When the iron cobalt aluminum germanide Fe2Co4AlGe in P4/nmm is calculated with r2SCAN, the density is 8.111 g/cm³, the mean distance to the nearest neighbour is 2.448 Å, the lattice constant a is 4.012 Å, the lattice constant c is 11.37 Å and the mean distance from the Ge site to its 8 nearest neighbours is 2.454 Å.